Simulation summary

We ran r2SCAN ΔSCF on the Cd_In–V_P center in zinc-blende InP (F-43m) (charge 0, atom: P with 1 Cd at 2.49 Å and 3 In at 2.54 to 2.55 Å, 2.5 Å from the defect) (remark: such values missed their lab check, which had only other elements; one k-point can split like atoms by about 0.3 eV) and found that its E_B(P 2p) − E_B(P 2p, perfect crystal) is -0.22 eV, its P 2p BE shift due to initial-state effects, relative to the perfect lattice is -0.23 eV and its final-state contribution to the P 2p core-level shift relative to the perfect crystal is 0.01 eV.